Task: estimate the HSE06 hybrid DFT result for a neutral Zn antisite on the Be site in orthorhombic BeZnSe2 (Pmc21) (simulation box of 32 atoms).
Answer: mean outward NN displacement Δr around the defect 0.177 Å and largest displacement of a host atom 0.183 Å

Task: estimate the SevenNet-0+D3(BJ) (machine-learned potential) result for the (010) surface of InAl4As2Sb3 (Cm) (8.5 Å film).
Answer: γ_surf 0.64 J m-2